W₂SeTe₃ in P6̄m2, P3m1 order with 0% unlike pairs
functional: GGA-PBE
remark: doubtful: it includes the strain energy of another functional's geometry
E − E(P3m1 order, 7% unlike pairs): 2.157 meV per atom